Compound  Space group  Case  Theory  Remark  Substitution energy [eV]
Hf3Ta2NbC6  P3m1  Sc substituting for Hf (site 2 of 3), 1 in 9  r2SCAN meta-GGA  doubtful  0.50
Se6VZr2  -  substitutional Sb on the Se site in a sheet, on 1 of 24 sublattice sites  DFT (PBEsol)  -  1.73
Hf3NbAl8  Cm  Si substituting for Al (site 2 of 4), 1 in 24  HSE06 hybrid DFT  -  0.56
orthorhombic AsGa2In2P3  Amm2  substitutional Ti on the In site, on 1 of 8 sublattice sites  rVV10  doubtful: it includes the strain energy of another functional's geometry  -0.14